First-principles data

When GaAl2InPAs3 (Pm) is calculated with HISS, the energy of mixing ΔE_mix (reference states: GaAl3PAs3 and GaIn3PAs3, both in space group Pmm2) is 6.266 meV per atom.